DFT results

a 4-atom Cu cluster on bare Si(100), with buckled dimers (p(2×2)), lowest flat-lying form; r2SCAN+rVV10; smallest Cu-Cu separation within the cluster 2.39 Å; minimum distance to surface Si atoms 2.35 Å; net atomic charge summed over the cluster, Bader method 0.23 e; cluster net spin magnetic moment from Hirshfeld analysis 0.0 μB; metal–support adhesion energy of the whole cluster, with the free cluster held in its adsorbed shape (positive if bound) 8.47 eV